1. hafnium germanate [I41/amd, #141]: GGA-PBEsol static dielectric constant 13.9
2. β-tricalcium dinitride: GGA-PBEsol (remark: doubtful) static dielectric constant 16.9